DFT results

Calculations on an ordered monolayer of the thiol C7H8S (R-SH → RS* + ½ H2, R = benzyl) on bare Ir(111) (5.24 molecules per nm², 2 per cell) with rev-vdW-DF2 (remark: this kind of calculation missed its lab check) yield an adlayer thickness from the outermost atom of the uncoated surface to that of the adsorbates, disregarding hydrogen of 7.3 Å.
With HSE, we obtain for the W-H pair (W_Hf–H_i) in HfZrO4 (Pc) (μ_tot(q = +1) = 2 μB, μ_tot(q = 0) = 1 μB, q = 0 in a metastable atomic configuration) (remark: such energies were too low in their lab check) a vertical photoionisation energy for electron release from charge state 0 of 1.83 eV.
Calculations on an unsupported 6-cation-layer slab model of the (100) surface of cubic fluorite CeO2 (Fm-3m) (1 O adsorbed as peroxide per 29 Å² cell on each surface) with one-shot HSE06 on r²SCAN+rVV10 orbitals and geometries (remark: not checked against measurements; the k-mesh can miss a band edge) yield an ionization energy averaged over both surfaces of 7.54 eV.
With HISS, we obtain for a regular O atom near the interface of Si4O5N2 on Si(001) (0.2 Å into the Si from interface 1, total charge +1, reaction: H in a bond of the channel → H on the interface's O) (remark: one path at one site in one model; an end point may not be fully relaxed; the reactants have a lower arrangement; not checked against measurements) an E_FS − E_IS of -0.25 eV.
Calculations on the band of the C-H stretch of CH3 bonded to N (the higher in wavenumber of 2 such; 2 modes per cell) at the reacting site before the step NMe2* → NMe* + CH3* (earlier: NMe2 is adsorbed alone) on pristine Ru(0001) slab (lateral cell size 1.0 nm²) with r²SCAN+rVV10 (remark: such values missed their lab check in r2SCAN+rVV10) yield an intensity-weighted centroid of the harmonic frequencies of 2983 1/cm, a fundamental frequency in the Morse oscillator model of 2818 1/cm and a harmonic vibrational frequency upon H-to-D isotopic substitution of 2178 1/cm.
Calculations on the gas-phase dissociation AsCl2(hmds) → AsCl(hmds) + Cl (hmds: bis(trimethylsilyl)amido) with B2GP-PLYP-D3(BJ)//ωB97X-D3(BJ) (remark: not checked against measurements) yield a BDE(0 K) of 3.19 eV.
With a collision-limit estimate on PBE0-D3(BJ), we obtain for the gas-phase reaction LaCp2(OH) → LaCp2 + OH (remark: not checked against measurements) an upper-bound log10 k(p→∞) at 200 °C, with k in s⁻¹ of -37.6, an upper-bound log10 k(p→∞) at 300 °C, with k in s⁻¹ of -28.0 and an upper-bound log10 k(p→∞) at 400 °C, with k in s⁻¹ of -21.2.
With PBE0-D3(BJ)/SMD//B3LYP-D4, we obtain for the aqueous cleavage of the Si-Si bond of SiH2F-SiH3 (a cluster model of silicon) by water (helped by NH3) (3 further explicit waters, etchant at 1 mol/L, associative path) (remark: this method missed its lab check; in ωB97M-V/SMD it lies below a neighboring minimum, so is no barrier from that side) a ΔG(TS3, H transfer) vs. separated reactants at 25 °C of 24.1 kJ mol⁻¹.
Calculations on a Zn atom (bonded to 4 O; 3.63 Å from the defect) at an O vacancy (charge +2; the missing O was bonded to 4 Zn; nearest metals Zn at 1.8 Å, Zn at 1.9 Å, Zn at 2.0 Å, Zn at 2.1 Å and Zn at 3.0 Å) in amorphous In-Zn oxide (In:Zn = 1:3) with LAK on r²SCAN geometries (remark: such values missed their lab check; a learned potential made the glass; the sign means little, as η is near 1) yield a QCC C_Q for Zn-67 of 17.6 MHz.
Calculations on H_i in a-In-Al-Zn-O (In:Al:Zn = 3:1:2) with HSE06 (relaxed in HSE06) (remark: a learned potential made the glass; not checked against measurements; the RPA puts such levels lower in energy) yield a σ[ε(+1/-1)] across samples (lowest-energy site for each q, only the hydride for q = -1) of 0.07 eV.
Calculations on MgCp2 adsorbed on aminated monoclinic HfO2(001), with 3.8 bridging NH2 and 3.8 bridging OH per nm² (coverage 0.95 × 10¹⁴ cm⁻², molecular state) with ωB97M-V//r²SCAN+rVV10 (remark: not checked against measurements; partly dissociated, with a bond stretched by over 18%; the surface is metastable, as it has a lower form) yield an adsorption energy (negative if bound) of -1.17 eV.
With r²SCAN+rVV10, we obtain for perovskite CaTiO3 with 2 In substituting for Ti and 1 O vacancy per 8 formula units (most stable configuration found, fully relaxed cell, P1 symmetry) (remark: not checked against measurements) an O character of the VBM of 0.90, an In character of the VBM of 0.06, a Ti-projected weight of the conduction band edge of 0.90 and an O-projected weight of the conduction band edge of 0.06.